DFT results

With r²SCAN, we obtain for an In atom (bonded to 4 O; to 5 O without the defect; 2.15 Å from the defect) at an O vacancy holding one H (charge +1; as H on metal; the missing O was bonded to 2 In and 2 Ga; nearest metals In at 2.2 Å, Ga at 2.4 Å, Ga at 2.4 Å, In at 2.8 Å and Ga at 3.4 Å) in non-crystalline In-Ga oxide of metal composition In:Ga = 1:1 (remark: such values missed their lab check, which had only other elements; a learned potential made the glass) an indium-115 quadrupolar coupling C_Q of -137 MHz and a quadrupolar asymmetry parameter ηQ of 0.17.
Calculations on an In atom (bonded to 6 O; to 5 O without the defect; 3.95 Å from the defect) at an O vacancy holding two H (charge 0; as two H on metals; the missing O was bonded to 1 Ga and 2 Zn; nearest metals Zn at 1.5 Å, Zn at 2.7 Å, Zn at 2.8 Å, Zn at 3.5 Å and Ga at 3.5 Å) in glassy InGaZnO4 with LAK on r2SCAN geometries (remark: such values missed their lab check, which had only other elements; a learned potential made the glass; the structure isn't a minimum in HSE06; includes a lasting rearrangement of the glass) yield an indium-115 quadrupolar coupling C_Q of -151 MHz.
Calculations on an In atom (bonded to 5 O; 2.79 Å from the defect) at interstitial H (charge +1; as a hydroxyl; nearest metals Zn at 2.5 Å, In at 2.5 Å, Zn at 2.8 Å, In at 2.8 Å and Zn at 2.8 Å) in amorphous In-Ga-Zn oxide (In:Ga:Zn = 1:3:6) with r²SCAN (remark: such values missed their lab check, which had only other elements; a learned potential made the glass) yield an indium-115 quadrupolar coupling C_Q of 135 MHz and a quadrupolar asymmetry parameter ηQ of 0.15.
With LAK on r2SCAN geometries, we obtain for an In atom (bonded to 6 O at 2.11 to 2.48 Å) in amorphous In-Ga-Zn-O (In:Ga:Zn = 1:1:2) (defect-free, quenched sample 6) (remark: such values missed their lab check, which had only other elements; a learned potential made the glass) an indium-115 quadrupolar coupling C_Q of 200 MHz.
With LAK on r2SCAN geometries, we obtain for an In atom (bonded to 6 O at 2.13 to 2.36 Å) in amorphous In-Ga-Zn-O (In:Ga:Zn = 2:1:2) (defect-free, quenched sample 2) (remark: such values missed their lab check, which had only other elements; a learned potential made the glass) an indium-115 quadrupolar coupling C_Q of 148 MHz.
Calculations on an In atom (neighbours O at 2.10, 2.11, 2.11 and 2.22 Å; H at 1.97 Å; nearest metal In at 3.24 Å; 1.97 Å from the defect) at an O vacancy holding one H (charge -1; as H on metal; the missing O was bonded to 3 In; nearest metals In at 2.1 Å, In at 2.2 Å, In at 2.4 Å, Ga at 2.9 Å and In at 3.5 Å) in amorphous In-Ga-Zn-O (In:Ga:Zn = 10:1:1) with LAK on r2SCAN geometries (remark: such values missed their lab check, which had only other elements; a learned potential made the glass; it may ionize in a larger cell; metals trap two of the electrons, and in HSE06 such forms are almost never as stable as charge +1; includes a lasting rearrangement of the glass; the sign means little, as η is near 1) yield an indium-115 quadrupolar coupling C_Q of 251 MHz and a quadrupolar asymmetry parameter ηQ of 0.92.
With LAK on r2SCAN geometries, we obtain for an In atom (bonded to 5 O at 2.08 to 2.25 Å) in amorphous In-Ga-Zn-O (In:Ga:Zn = 2:1:1) (defect-free, quenched sample 6) (remark: such values missed their lab check, which had only other elements; a learned potential made the glass) an indium-115 quadrupolar coupling C_Q of -166 MHz.
With HSE06 on r2SCAN geometries, we obtain for an In atom (bonded to 6 O; 3.07 Å from the defect) at interstitial H (charge +1; as a hydroxyl; nearest metals Zn at 2.4 Å, Zn at 2.4 Å, Zn at 2.5 Å, Zn at 2.7 Å and Zn at 2.8 Å) in amorphous In-Ga-Zn-O (In:Ga:Zn = 1:1:4) (remark: such values missed their lab check, which had only other elements; a learned potential made the glass) an indium-115 quadrupolar coupling C_Q of 295 MHz.
With r²SCAN, we obtain for an In atom (bonded to 6 O at 2.12 to 2.36 Å) in amorphous In-Ga-Zn-O (In:Ga:Zn = 5:1:6) (defect-free, quenched sample 4) (remark: such values missed their lab check, which had only other elements; a learned potential made the glass; the sign means little, as η is near 1) an indium-115 quadrupolar coupling C_Q of 174 MHz and a quadrupolar asymmetry parameter ηQ of 0.99.
With HSE06 on r2SCAN geometries, we obtain for an In atom (bonded to 6 O; 3.90 Å from the defect) at interstitial H (charge -1; as H on metal; nearest metals In at 1.9 Å, Ga at 2.0 Å, Ga at 2.1 Å, Ga at 2.8 Å and Zn at 3.4 Å) in amorphous In-Ga-Zn oxide (In:Ga:Zn = 4:2:3) (remark: such values missed their lab check, which had only other elements; a learned potential made the glass; usually not the lowest form at this charge) an indium-115 quadrupolar coupling C_Q of 145 MHz.
Calculations on an In atom (bonded to 6 O at 2.11 to 2.26 Å) in amorphous In-Ga-Zn-O (In:Ga:Zn = 3:1:1) (defect-free, quenched sample 2) with r2SCAN with semicore states (remark: such values missed their lab check, which had only other elements; a learned potential made the glass) yield an indium-115 quadrupolar coupling C_Q of 205 MHz.
Calculations on an In atom (bonded to 5 O; 3.76 Å from the defect) at an O vacancy holding two H (charge +2; as one H on metal and a hydroxyl; the missing O was bonded to 4 In; nearest metals In at 2.1 Å, In at 2.5 Å, In at 2.8 Å, In at 2.9 Å and In at 3.5 Å) in amorphous In2O3 with r²SCAN (remark: such values missed their lab check, which had only other elements; a learned potential made the glass) yield an indium-115 quadrupolar coupling C_Q of 191 MHz and a quadrupolar asymmetry parameter ηQ of 0.68.